First-principles data

According to optB88-vdW, LiTiRhPb (space group F-43m) has a calculated direct band gap of 1.320 eV.

According to OFR2, thiourea (CH₄N₂S) (space group Pnma) has a directionally averaged hole effective mass (harmonic mean) of 1.435 m_0.

At the DFT (PBEsol) level, Pt4Cu3 (space group R3) (-1% uniaxial strain along [1-100]) shows an atomic volume of 13.5 Å³/atom.

According to hybrid DFT (HSE06), KAuS₂ (space group Cmcm) has a calculated energy band gap of 1.91 eV.

At the TM level, Ta₃WO₆ (space group R3) (remark: doubtful: it includes the strain energy of another functional's geometry) shows a formation energy from the elements of -1.94 eV atom⁻¹.

According to rev-vdW-DF2, FeS6F2 (space group P-1) (spins alternating (001) planes) has a net spin moment of 0.00 μB per atom.

At the hybrid DFT (HSE06) level, HfSi₄C₄Sn (space group Cm) (biaxial ε_∥ = -1.5%, (001) plane) shows a calculated energy band gap of 0.00 eV.

At the MACE-MPA-0 (machine-learned potential) level, Cr₆PdGa (space group Pm3̄) shows an atomic volume of 12.4 Å³/atom.

At the DFT (PBEsol) level, manganese distannide (MnSn₂) (space group I4/mcm) (biaxial ε_∥ = +2.4%, (110) plane) shows a density of states within about 0.2 eV of the Fermi energy of 0.581 states/eV per atom, a degree of spin polarisation around E_F of -25.07 %, a largest on-site spin moment of 2.416 μ_B, a strain energy of 12.50 meV atom⁻¹ and an average in-plane stress (σ_xx + σ_yy)/2 (tensile > 0) of 4.331 GPa. In the lab, unstrained MnSn2 (tetragonal, I4/mcm) shows an ordered moment of 2.3 μB (for Mn, neutron diffraction).

According to DFT (r2SCAN), MgRuCuZn (space group Pmmm) (+3.6% biaxial strain in the (001) plane) has a unit cell dimension a of 3.510 Å, a lattice constant b of 4.130 Å, a length of lattice vector c of 3.930 Å, a crystallographic density D_x of 7.412 g/cm³, an avg. NN distance r_NN of 2.635 Å and a minimum first-shell distance around Zn of 2.635 Å.

At the hybrid DFT (HSE06) level, CuAuAl₂Se₄ (space group I4̄) (external pressure of 2 GPa) shows a calculated direct band gap of 1.891 eV.

At the PET-OMat-S (machine-learned potential) level, RuNi₂Pt₂Pd (space group P4/mmm) shows a formation energy from the elements of 0.00 eV atom⁻¹.

At the r2SCAN+D3(BJ) level, hcp argon (remark: doubtful) shows a directionally averaged hole effective mass (harmonic mean) of 3.015 m_0.

At the DFT (r2SCAN) level, VNiAs (space group Pnma) (+2% strain applied along the [100] axis) shows a maximum distance from As to its first-shell neighbors of 2.644 Å and a mean lateral strain ε_lat of -0.572 %.

According to vdW-DF-C09, FeI3 (space group P63/mcm) (on the lattice of RuI3) (remark: doubtful) has a density of states within about 0.2 eV of the Fermi energy of 1.596 states/eV per atom.

At the vdW-DF-cx level, Hf₃Zr₅Zn₂ (space group Amm2) (remark: doubtful: it includes the strain energy of another functional's geometry) shows a formation energy from the elements of -0.08 eV atom⁻¹.

At the DFT (r2SCAN) level, In₆WO₁₂ (space group R3̄) (strained +3.6% in shear between [11̄00] and [0001]) shows an effective mass of electrons of 0.27 m_0.

According to DFT (PBEsol), Hf₂Pd₃Au₄ (space group C2/m) has a density of states within about 0.2 eV of the Fermi energy of 0.315 states/eV per atom.

According to DFT (PBEsol), Ga₃Al₂N₂Sb₃ (space group I4̄m2) has a density of states within about 0.2 eV of the Fermi energy of 0.452 states/eV per atom, an elastic constant C11 of 21.15 GPa, an elastic constant C12 of 141.4 GPa, an elastic constant C13 of 74.24 GPa, an elastic constant C33 of 90.07 GPa and an elastic constant C44 of 22.27 GPa.

According to SOGGA, LiAg₂TaSe₄ (space group I4̄) has an atomic volume of 24.8 Å³/atom.

At the SevenNet-0 (machine-learned potential) level, LaGaH₄F₂ (space group I4/mmm) shows an elastic constant C44 of 5.49 GPa and a polycrystalline Poisson's ratio ν (Hill average) of 0.253.

According to rev-vdW-DF2+SOC, tin monoxide (SnO) (space group Pca2₁) has a calculated energy band gap of 1.66 eV. As measured, SnO (P4/nmm) has a band gap of 0.7 eV.

According to DFT (PBEsol), CaSc2CSn (space group P4/mmm) has an atomic volume of 19.8 Å³/atom.

According to DFT (PBEsol), MgSc₃O (space group Cmcm) has an atomic volume of 17.9 Å³/atom.

According to SevenNet-l3i5 (machine-learned potential), Ir₃Pt₅ (space group P4/mmm) has a formation energy from the elements of 0.03 eV atom⁻¹.

At the WC level, ScPt₅As (space group P4/mmm) (with the lattice vectors of ScPt₅P) shows a density of states within about 0.2 eV of the Fermi energy of 0.213 states/eV per atom.

At the PET-OMAD-S (machine-learned potential) level, YPt₂Sn (space group P6₃/mmc) (-3% strain applied along the [11̄00] axis) shows an atomic volume of 19.5 Å³/atom.

At the DFT (PBEsol) level, Ga₂AlB₂N₅ (space group Imm2) shows a strong-absorption onset (α = 10 μm⁻¹) of 4.469 eV, a reflectivity at 589 nm of 17.07 %, a refractive index at 589 nm of 2.408, an optical constant k at λ = 589 nm of 0.000, a refractive index at 193 nm of 3.058 and an optical constant k at λ = 193 nm of 0.793.

At the DFT (LDA) level, CO2 (space group Pa-3) (-1.5% uniaxial strain along [110]) shows a directionally averaged hole effective mass (harmonic mean) of 5.091 m_0.

At the SevenNet-l3i5 (machine-learned potential) level, KZnN3O6 (space group R3) (on the lattice of KCdN3O6) (remark: doubtful: a control may not isolate what it is meant to, or may not be quite as described) shows a G_H of 3.42 GPa, an isotropic Young's modulus in the Voigt–Reuss–Hill (VRH) scheme of 9.37 GPa, an elastic constant C11 of 20.02 GPa, an elastic constant C12 of 9.51 GPa, an elastic constant C13 of 7.87 GPa and an elastic constant C33 of 18.35 GPa.

According to hybrid DFT (HSE06), Rb₂Ag₂HfTe₄ (space group C2/m) (biaxial ε_∥ = +1%, (001) plane) has a calculated energy band gap of 0.53 eV.

At the DFT (PBEsol) level, Gd₃TiO (space group P4̄m2) (remark: doubtful) shows a unit cell dimension a of 4.758 Å, a length of lattice vector c of 4.728 Å, a crystallographic density D_x of 8.310 g/cm³ and an avg. NN distance r_NN of 2.567 Å.